Computed values

1. SrCaTi2O6 (space group I-42m), at 6 GPa: HSEsol theoretical minimum direct band gap 3.748 eV